Computed values

[transition-state theory on PBEsol with r²SCAN+rVV10's prefactor] single Pt adatom at a triangular-microfacet step edge (B step) on the (111) face of Ag (remark: the same calculation in r2SCAN+rVV10 missed its lab check on barriers; the adatom is metastable, as it's lower once it enters or rearranges the surface; only a scale, as the barrier is under 3 kT): terrace hopping rate per path at 25 °C = 2.4e+11 s⁻¹, terrace hopping rate per path at 100 °C = 3.4e+11 s⁻¹, terrace hopping rate per path at 250 °C = 4.9e+11 s⁻¹, terrace hopping rate per path at 400 °C = 6e+11 s⁻¹
[DD-PBE0 on HSE06 geometries] anatase TiO2 (space group I41/amd), vanadium (V, which isn't a vacancy) on Ti's site, charge -1, spin 1, about C2v symmetry, nucleus: O with 2 Ti at 1.88 to 1.95 Å and 1 V at 1.97 Å, 1.97 Å from the atom with the most spin, mean of 2 alike (remark: the sign means little, as η is near 1): nuclear quadrupole coupling constant of ¹⁷O = -1.26 MHz
[HSE06//r²SCAN+rVV10] 4H-SiC(000-1) terminated by one H per top-layer C atom, after adsorption of 1.0 O nm⁻², 0.98 nm² cell (remark: a rebuilt layer, which a real surface needn't reach; on the hexagonally stacked one of this polytype's two terraces; r2SCAN+rVV10 missed its lab check on level shifts): vacuum-referenced VBM of the slab's upper half = -4.42 eV, E_LUMO − E_vac for the upper half of the slab = -1.41 eV
[r²SCAN+rVV10] initially bare β-Si3N4(10-10), after replacing 3.0 N per nm² by 3 Br each, 1.32 nm² cell (remark: a rebuilt layer, which a real surface needn't reach; this coverage is unstable against its neighbours, or a lower structure was missed): mean net atomic charge (Bader) before modification, surface Si that gains 1 added Br neighbors = 3.12 e, mean Bader charge of surface Si bonded to 1 added Br, after modification = 3.08 e, initial mean bond distance to back-bonded N neighbours, intact bonds, for surface Si that takes up 1 added Br = 1.645 Å, mean Si–N back-bond length after modification, intact back bonds of surface Si bonded to 1 added Br = 1.766 Å
[DFT-HSE06] V_O complex with 2 N replacing 2 neighboring O, near the a-SiO2/a-InGaZnO4 interface, 3.3 Å into the amorphous InGaZnO4 from interface 1 (remark: one site in one model; a metastable level; this method missed its lab check): thermodynamic transition level ε(+1/0) relative to the valence band maximum of amorphous InGaZnO4 = 1.32 eV
[DFT-r2SCAN] cubic Sc2O3 (space group Ia-3), defect pair of a fluorine-on-oxygen substitution and a fluorine-on-oxygen substitution (FO–FO), charge -2 (remark: such values missed their lab check, which had only other elements): initial-state chemical shift of the scandium 2p binding energy for one atom 3.9 Å from the centre of the defect, referenced to the perfect lattice = -1.38 eV, initial-state chemical shift of the scandium 2p binding energy for one atom 4.3 Å from the centre of the defect, referenced to the perfect lattice = -1.06 eV, initial-state chemical shift of the scandium 2p binding energy for one atom 4.7 Å from the centre of the defect, referenced to the perfect lattice = -0.58 eV, initial-state chemical shift of the scandium 2p binding energy for one atom 5.0 Å from the centre of the defect, referenced to the perfect lattice = -0.99 eV
[DD-PBE0 on HSE06 geometries] ZrSiO4 (space group I41/amd), defect pair of a nitrogen-on-oxygen substitution and an aluminum-on-silicon substitution (NO–AlSi), charge +3, spin 1/2, about C1 symmetry: total spin-up minus spin-down population of the Al atoms = 0.00 electrons, total spin-up minus spin-down population of the N atoms = 0.71 electrons, total spin-up minus spin-down population of the O atoms = 0.27 electrons, total spin-up minus spin-down population of the Si atoms = 0.00 electrons, total spin-up minus spin-down population of the Zr atoms = 0.03 electrons
[DD-r²SCAN] alpha-Al2O3 (space group R-3c), Si on Al's site next to interstitial H, net spin 0 μB at charge +2 and 1 μB at charge +1 (remark: it has rearranged away from the named sites; one charge is never the lowest (negative U); the pair isn't bound at some charges; such values missed their lab check): vertical optical ionization energy, electron to the conduction band, initial charge state +1 = 7.98 eV, vertical optical emission energy, defect to valence band, charge +1 before capture = 2.17 eV
[r²SCAN with HSE06 band edges] YAG (Y3Al5O12) (space group Ia-3d), interstitial K, with the pure elements as reservoirs (remark: a lower state may be missing; not checked against measurements): formation energy (E_F = E_g/2) = 5.38 eV, favored charge state for the Fermi level at the gap center = 1 e
[DFT-HSE06] V_O near the a-La2O3/a-HfO2 interface, 0.5 Å into the amorphous La2O3 from interface 1, at a site bonded to 1 Hf + 3 La (remark: one site in one model): total spin magnetic moment (q = -1) = 1 Bohr magnetons, shortest La-La distance across the vacancy in charge state -1 = 3.36 Å, Hirshfeld spin on the main spin-bearing atom, Hf, q = -1 = 0.21 Bohr magnetons
[DFT-HSE06] c-BN, defect pair of a boron vacancy and a silicon-on-boron substitution (VB–SiB), charge -1, spin 1/2, about Cs symmetry, nucleus: N with 3 B at 1.52 Å, with the most spin: integrated p spin density inside the atomic PAW sphere = 0.506 electrons
[r²SCAN on r²SCAN+rVV10 geometries] fluorinated ZnO(10-10) surface of wurtzite, 11.9 F per nm², Cl atom (bonded to 2 Zn of the surface) of reacted AlCl3 (split into AlCl2 (on F and O) and Cl (on Zn)), coverage 0.75 per nm² (remark: the surface is metastable, as it has a lower form; other products may be lower): ground-state Bader charge of Cl = -0.58 e, Q_Bader of Cl (final state, incl. core-hole charge) = 0.07 e, extra electrons in the adsorbate's Bader volumes with the core hole relative to the ground state (overestimate of charge transfer) = 0.32